Simulation summary

| Crystal | Space group | System | Functional | Remark | Result |
|---|---|---|---|---|---|
| intermetallic GdZn2 | #191 | at a pressure of 3 GPa | DFT (PBEsol) | doubtful | near-Fermi-level density of states (DOS, window half-width ≈ 0.2 eV) 0.760 states/eV per atom |
| HgZnSeTe | #160 | - | DFT (PBE) | - | near-Fermi-level density of states (DOS, window half-width ≈ 0.2 eV) 0.530 states/eV per atom; average vF 5.026 10⁵ m/s |
| PbGe2C | #156 | (0001) in-plane biaxial strain of -2% | optB88-vdW | - | near-Fermi-level density of states (DOS, window half-width ≈ 0.2 eV) 0.440 states/eV per atom; average vF 5.680 10⁵ m/s |
| SrHgF3 | R3c | - | r2SCAN meta-GGA | - | near-Fermi-level density of states (DOS, window half-width ≈ 0.2 eV) 0.371 states/eV per atom |
| Pd2GeSi | #11 | - | DFT (PBE) | - | near-Fermi-level density of states (DOS, window half-width ≈ 0.2 eV) 0.281 states/eV per atom |
| tetragonal rutile VO2 | - | - | DFT (PBEsol) | - | near-Fermi-level density of states (DOS, window half-width ≈ 0.2 eV) 0.507 states/eV per atom; spin polarization near the Fermi level 82.44 %; largest single-site spin moment (m_max) 1.013 μB |
| intermetallic TaW | #65 | (001) in-plane biaxial strain of -1.2% | WC | - | near-Fermi-level density of states (DOS, window half-width ≈ 0.2 eV) 0.689 states/eV per atom; average vF 6.835 10⁵ m/s |
| titanium yttrium nitride (Ti3YN) | #221 | - | r2SCAN meta-GGA | - | near-Fermi-level density of states (DOS, window half-width ≈ 0.2 eV) 1.102 states/eV per atom |
| cobalt silicide (CoSi) | #59 | - | RPBE | - | near-Fermi-level density of states (DOS, window half-width ≈ 0.2 eV) 0.662 states/eV per atom; average vF 2.713 10⁵ m/s; spin polarization near the Fermi level 10.01 %; largest single-site spin moment (m_max) 0.370 μB |
| Zn3PAs | Cmme | at 16 GPa | optB88-vdW | - | near-Fermi-level density of states (DOS, window half-width ≈ 0.2 eV) 0.154 states/eV per atom |
| Mn2Ir4HgGe | R-3m | -1.5% biaxial strain in the (0001) plane | DFT-LDA | - | near-Fermi-level density of states (DOS, window half-width ≈ 0.2 eV) 0.630 states/eV per atom; spin polarization near the Fermi level 77.41 %; largest single-site spin moment (m_max) 3.267 μB |
| Ga2S2Te | #139 | constrained to the In2S2Te lattice | DFT (PBEsol) | - | near-Fermi-level density of states (DOS, window half-width ≈ 0.2 eV) 0.826 states/eV per atom |
| intermetallic AuAg3In | #160 | (0001) in-plane biaxial strain of +3% | DFT-LDA | - | near-Fermi-level density of states (DOS, window half-width ≈ 0.2 eV) 0.313 states/eV per atom |
| yttrium palladium antimonide (YPd2Sb2) | #129 | - | DFT (PBEsol) | - | near-Fermi-level density of states (DOS, window half-width ≈ 0.2 eV) 0.495 states/eV per atom |
| Ge2SiC | Cm | +1.5% uniaxial strain along [001] | DFT (PBEsol) | - | near-Fermi-level density of states (DOS, window half-width ≈ 0.2 eV) 0.106 states/eV per atom; E_strained − E_unstrained 1.728 meV per atom; uniaxial stress σ (positive in tension) 2.302 GPa |
| strontium zinc germanide (SrZn2Ge2) | #139 | under uniaxial strain of +2% in the [100] direction | r2SCAN meta-GGA | - | near-Fermi-level density of states (DOS, window half-width ≈ 0.2 eV) 0.176 states/eV per atom; E_strained − E_unstrained 2.100 meV per atom; uniaxial stress σ (positive in tension) 1.722 GPa |
| mercury bismuth sulfide (HgBiS2) | #156 | - | r2SCAN meta-GGA | - | near-Fermi-level density of states (DOS, window half-width ≈ 0.2 eV) 0.529 states/eV per atom; average vF 3.217 10⁵ m/s |
| intermetallic MnFeNi2 | #12 | under uniaxial strain of -1% in the [100] direction | AM05 | not the ground state | near-Fermi-level density of states (DOS, window half-width ≈ 0.2 eV) 1.587 states/eV per atom; average vF 2.102 10⁵ m/s; spin polarization near the Fermi level 8.62 %; largest single-site spin moment (m_max) 2.143 μB |
| ReSSe | #187 | - | DFT (PBEsol) | - | near-Fermi-level density of states (DOS, window half-width ≈ 0.2 eV) 0.838 states/eV per atom |
| intermetallic CoAuAl | #156 | - | DFT (PBEsol) | - | near-Fermi-level density of states (DOS, window half-width ≈ 0.2 eV) 0.737 states/eV per atom; average vF 3.184 10⁵ m/s; spin polarization near the Fermi level -37.16 %; largest single-site spin moment (m_max) 0.952 μB |
| intermetallic Ni3Fe | #225 | - | r2SCAN meta-GGA | doubtful | near-Fermi-level density of states (DOS, window half-width ≈ 0.2 eV) 1.016 states/eV per atom; spin polarization near the Fermi level -68.85 % |
| niobium rhenium sulfide (NbReS4) | #187 | - | PBE+D3(BJ) | - | near-Fermi-level density of states (DOS, window half-width ≈ 0.2 eV) 0.711 states/eV per atom; spin polarization near the Fermi level 9.70 %; largest single-site spin moment (m_max) 0.212 μB; GH 27.44 GPa; E_Hill 67.76 GPa; elastic tensor component C11 123.1 GPa |
| CoPd3Ni2Si3 | P3m1 | - | r2SCAN meta-GGA | - | near-Fermi-level density of states (DOS, window half-width ≈ 0.2 eV) 0.394 states/eV per atom |
| hafnium nickel silicide (HfNiSi2) | #31 | +1.5% equibiaxial strain in (001), other strain components zero | DFT (PBE) | - | near-Fermi-level density of states (DOS, window half-width ≈ 0.2 eV) 0.299 states/eV per atom |